First-principles data

## interstitial H near the interface of HfO2/SiO2 on Si(001), 1.4 Å into the amorphous SiO2 from interface 1, the upper (001) face of Si against SiO2, bonded to 2 Si at charge +1, bonded to 1 Si at charge -1
HSE06 results
remark: one site in one model; its depth differs with its charge
total spin magnetic moment (q = +1): 0.00 μ_B
shortest bond distance from the H atom, to a neighbouring Si, charge state +1: 1.575 angstrom
IAO partial charge on H (charge state +1): -0.17 e

## a Ga vacancy near the interface of SiO2 on the polar faces of Al0.25Ga0.75N, 3.9 Å into the Al0.25Ga0.75N from interface 2, the N face, (000-1), of Al0.25Ga0.75N against SiO2, at a site bonded to 4 N
HSE06 results
remark: one site in one model
total spin magnetic moment (q = -2): 1 μ_B
shortest N···N separation across the vacancy, charge state -2: 3.52 angstrom
largest atomic Hirshfeld spin population, on N, charge state -2: 0.76 μ_B

## interstitial H near the interface of amorphous Al2O3 on amorphous Si3N4, 2.3 Å into the amorphous Si3N4 from interface 2, bonded to 1 N at charge +1, bonded to 1 Si at charge -1
HSE06 results
remark: one site in one model
total spin magnetic moment (q = +1): 0.00 μ_B
shortest bond distance from the H atom, to a neighbouring N, charge state +1: 1.023 angstrom
IAO partial charge on H (charge state +1): 0.33 e

## interstitial H near the interface of SiO2 on 4H-SiC(1-100), 5.6 Å into the 4H-SiC from interface 2, bonded to 1 C at charge +1, bonded to 4 Si at charge -1
HSE06 results
remark: one site in one model
total spin magnetic moment (q = -1): 0.00 μ_B
shortest bond distance from the H atom, to a neighbouring Si, charge state -1: 1.772 angstrom
IAO partial charge on H (charge state -1): -0.31 e

## one B atom on free-standing monolayer h-BN with a single-ring six-atom nanopore, in the landing configuration
r2SCAN+rVV10 results
net magnetic moment: 1 μ_B

## Si vacancy near the HfO2/Si(001) interface, 1.6 Å into the Si from interface 2, the lower (001) face of Si against HfO2, at a site bonded to 4 Si
HSE06 results
remark: one site in one model; the defect moves or rebonds away from this site
total spin magnetic moment (q = +2): 0.00 μ_B
shortest Si···Si separation across the vacancy, charge state +2: 2.43 angstrom

## Ga dangling bond with As, As, O back bonds plus an extra Br, near the interface of Al2O3 and cation-terminated In0.5Ga0.5As(001), 0.4 Å deep in In0.5Ga0.5As, from interface 1 at its cation-terminated top (001) face bordering Al2O3
HSE06 results
remark: one site in one model
total spin magnetic moment (q = 0): 0.00 μ_B
shortest bond distance from the Br atom, to a neighbouring Ga, charge state 0: 2.430 angstrom
IAO partial charge on Br (charge state 0): -0.15 e

## regular O atom (as a self-trapping site) near the interface of amorphous Al2O3 on amorphous InGaZn4O7, 5.6 Å deep in the a-InGaZn4O7 layer measured from interface 1, bonded to 1 In and 2 Zn
HSE06 results
remark: one site in one model
total spin magnetic moment (q = +1): 1 μ_B
largest atomic Hirshfeld spin population, on O, charge state +1: 0.29 μ_B

## near-interface O vacancy complexed with 2 H atoms at a-SiO2/β-Ga2O3(-201), β-Ga2O3, 1.0 Å from interface 1
HSE06 results
remark: one site in one model; its depth differs with its charge
total spin magnetic moment (q = +1): 1 μ_B
largest atomic Hirshfeld spin population, on Ga, charge state +1: 0.22 μ_B

## S substituting for Si, plus added H, near the interface of the HfO2/SiO2 stack on Si0.75Ge0.25(001) strained to Si, 2.5 Å into Si0.75Ge0.25 from interface 1 (top (001) face of Si0.75Ge0.25, in contact with SiO2)
HSE06 results
remark: one site in one model
total spin magnetic moment (q = +1): 0.00 μ_B

## H interstitial close to the Si(001)/Al2O3 interface, 0.1 Å into the Si from interface 1, the upper (001) face of Si against Al2O3, bonded to 1 O at charge +1, bonded to 1 Si at charge -1
HSE06 results
remark: one site in one model
total spin magnetic moment (q = 0): 1 μ_B
shortest bond distance from the H atom, to a neighbouring Si, charge state 0: 1.474 angstrom
IAO partial charge on H (charge state 0): -0.12 e
largest atomic Hirshfeld spin population, on Si, charge state 0: 0.46 μ_B

## O_i near the a-Al2O3/a-SiO2 interface, 2.7 Å from interface 1 in a-Al2O3, coordinated by 1 Al and 1 Si in the 0 charge state and by 3 Al in the -2 charge state
HSE06 results
remark: one site in one model
total spin magnetic moment (q = -2): 0.00 μ_B
shortest bond distance from the O atom, to a neighbouring Al, charge state -2: 1.767 angstrom
IAO partial charge on O (charge state -2): -0.91 e

## O_N point defect near the interface of SiO2 on Si3N4, a-Si3N4 side, 0.5 Å from interface 2, site with 3 Si nearest neighbors
HSE06 results
remark: one site in one model
total spin magnetic moment (q = 0): 1 μ_B
shortest bond distance from the O atom, to a neighbouring Si, charge state 0: 1.626 angstrom
IAO partial charge on O (charge state 0): -0.90 e
largest atomic Hirshfeld spin population, on Si, charge state 0: 0.45 μ_B

## H interstitial close to the Si(111)/SiO2 interface, interface 1, 0.8 Å deep in Si, 2 bonded Si neighbours when charged +1, 1 when charged -1
HSE06 results
remark: one site in one model
total spin magnetic moment (q = 0): 1 μ_B
shortest bond distance from the H atom, to a neighbouring Si, charge state 0: 1.535 angstrom
IAO partial charge on H (charge state 0): -0.13 e
largest atomic Hirshfeld spin population, on Si, charge state 0: 0.33 μ_B

## O vacancy with 2 N in place of 2 O beside it near the interface of orthorhombic HfO2(100) on amorphous SiO2, in orthorhombic HfO2, 0.3 Å from interface 1
HSE06 results
remark: one site in one model
total spin magnetic moment (q = +2): 0.00 μ_B

## Al-site Si near the a-Al2O3/a-InGa3Zn2O8 interface, a-Al2O3 side, 1.2 Å from interface 2, site with 4 O nearest neighbors
HSE06 results
remark: one site in one model
total spin magnetic moment (q = +1): 0.00 μ_B
shortest bond distance from the Si atom, to a neighbouring O, charge state +1: 1.594 angstrom
IAO partial charge on Si (charge state +1): 1.74 e

## Ga vacancy plus 3 H near the interface of Al2O3 on GaN(0001), in the GaN, 3.4 Å away from interface 1 with Al2O3, gallium face (0001)
HSE06 results
remark: one site in one model
total spin magnetic moment (q = 0): 0.00 μ_B

## carbon on oxygen's site with extra hydrogen near the interface of amorphous SiO2 on amorphous InGaZnO4, model 2, depth in a-InGaZnO4 = 3.4 Å, relative to interface 2
HSE06 results
remark: one site in one model
total spin magnetic moment (q = 0): 1 μ_B
largest atomic Hirshfeld spin population, on C, charge state 0: 0.60 μ_B

## an O vacancy near the interface of GeO2 on Ge(110), 5.2 Å into the amorphous GeO2 from interface 1, at a site bonded to 2 Ge
HSE06 results
remark: one site in one model; a charge may be bound only by the small cell
total spin magnetic moment (q = -2): 0.00 μ_B
shortest Ge···Ge separation across the vacancy, charge state -2: 2.53 angstrom

## vacant O site near the amorphous SiO2/monolayer MoS2 interface, a-SiO2 side, 5.1 Å from interface 1, site with 2 Si nearest neighbors
HSE06+D3(BJ) results
remark: one site in one model
total spin magnetic moment (q = +2): 0.00 μ_B
shortest Si···Si separation across the vacancy, charge state +2: 3.20 angstrom

## interstitial H atom near the interface of HfO2 with GaN(0001), in GaN, 0.1 Å from interface 2 on its N face (000-1) facing HfO2, relaxed with 1 N bond(s) at charge +1 and 3 Hf bond(s) at charge -1
HSE06 results
remark: one site in one model
total spin magnetic moment (q = +1): 0.00 μ_B
shortest bond distance from the H atom, to a neighbouring N, charge state +1: 1.033 angstrom
IAO partial charge on H (charge state +1): 0.29 e

## gallium dangling bond back-bonded to three N atoms with an O atom added, near the interface of Si3N4 on the polar faces of Al0.25Ga0.75N, in Al0.25Ga0.75N, 0.6 Å from the metal-polar Al0.25Ga0.75N(0001)/Si3N4 interface (no. 1)
HSE06 results
remark: one site in one model; the passivant also bonds to other atoms
total spin magnetic moment (q = -1): 0.00 μ_B
shortest bond distance from the O atom, to a neighbouring Si, charge state -1: 1.601 angstrom
IAO partial charge on O (charge state -1): -0.87 e

## an N vacancy near the interface of Si3N4 on GaN(1-100), 3.5 Å into the amorphous Si3N4 from interface 2, at a site bonded to 3 Si
HSE06 results
remark: one site in one model; the defect moves or rebonds away from this site
total spin magnetic moment (q = -1): 0.00 μ_B
shortest Si···Si separation across the vacancy, charge state -1: 2.50 angstrom

## an O vacancy near the interface of amorphous HfO2 on monolayer MoS2, 1.6 Å into the amorphous HfO2 from interface 2, at a site bonded to 3 Hf
HSE06+D3(BJ) results
remark: one site in one model; the defect moves or rebonds away from this site
total spin magnetic moment (q = +2): 0.00 μ_B
shortest Hf···Hf separation across the vacancy, charge state +2: 3.11 angstrom